Computed values

According to r2SCAN, TiFeIrAl (F-43m) (at 600 K) has a lattice component of thermal conductivity (κ_l) of 13 W m-1 K-1, a lattice thermal conductivity κ_pure of isotopically pure material of 13 W m-1 K-1, a lattice thermal conductivity at a grain size of 100 nm of 8.4 W m-1 K-1, a thermal diffusivity α (lattice only) of 4.2 mm²/s, a heat capacity at constant volume (C_v) of 3.05 MJ/(m³ K) and a C_v-weighted anharmonic phonon linewidth as % of frequency of 0.62.